1. clean (0001) surface of ruthenium, surface Ru atom (bonded to H and 9 Ru, and to B of the adsorbate; level with the adsorbate-free surface's top heavy atom; one of 3 alike) beside the adsorbed product of the step BH3 → BH2* + H*, coverage 0.99 per nm²: r2SCAN+rVV10 (remark: the product may have lower forms) ruthenium–hydrogen bond length 1.82 Å, smallest bond length d(Ru–Ru) 2.58 Å, longest Ru–Ru bond 2.84 Å, d(Ru–B_ads) 2.06 Å